First-principles data

amorphous InGaZnO4 (cooled at 3 K/ps), O atom (bonded to 1 In, 1 Ga and 2 Zn; 2.57 Å from the defect) at interstitial H (charge -1; as H on metal; nearest metals Zn at 1.8 Å, Zn at 2.0 Å, Ga at 2.0 Å, Ga at 2.8 Å and Zn at 3.1 Å) | HSE06 on r²SCAN geometries (remark: such values missed their lab check; a learned potential made the glass; usually not the lowest form at this charge) | C_Q(¹⁷O): -1.87 MHz